Calculated properties

With PBEsol ΔSCF on r2SCAN+rVV10 geometries, we obtain for a surface Ru atom (bonded to 9 Ru, and to N of the adsorbate; 0.4 Å above the adsorbate-free surface's top heavy atom) beside reacted NF3 (split into N (on Ru) and 3 × F (on Ru)) on bare Ru(0001) (coverage 0.99 per nm²) (remark: its lab check passed, but had no case like this; other products may be lower) a BE(Ru 3d5/2) relative to the Fermi edge with single-line experimental calibration of 280.87 eV and a Ru 3d5/2 BE shift from the substrate signal of 0.88 eV.